First-principles data

[HSE06] Be3P2 in Ia-3: calculated band gap = 1.5 eV
[r²SCAN+U] InAl2GeO6 in No. 148: energy of formation = -2.5 eV/atom